DFT results

Zn3BeS4 [P-43m], (110) surface, ending in ZnBeS2 over S, from the bulk band edges / HSE06 / ionization potential: 6.91 eV
Sn2TeSe6 [C2/m], (40-1) surface, ending in Se over Te, from the bulk band edges / r2SCAN+rVV10 / ionization potential: 5.52 eV
tetragonal TiTaO4 (310) [I4_1md], outermost layer 2 O, subsurface TiTa, from the bulk band edges / r2SCAN+U / ionization potential: 5.36 eV
monoclinic K4P2S6·4H2O (001) [P2_1/c], outermost layer 2 H, subsurface SO and S, from the bulk band edges / r²SCAN / ionization potential: 5.09 eV
monoclinic CoNbO4 (100) [C2/m], outermost layer O, subsurface Nb, from the bulk band edges / r2SCAN+U / ionization potential: 9.75 eV
tetragonal La2MoO6 (112) [I4_1/acd], outermost layer O, subsurface 2 La, from the bulk band edges / HSE06 / ionization potential: 6.14 eV
cubic NiGaCr4Se8 (100) [F-43m], outermost layer a half layer of Ni, subsurface Cr2Se4, from the bulk band edges / r²SCAN / ionization potential: 5.32 eV
chromium vanadate-III (112), outermost layer a half layer of O, subsurface a half layer of O and O, from the bulk band edges / r2SCAN+U / ionization potential: 7.97 eV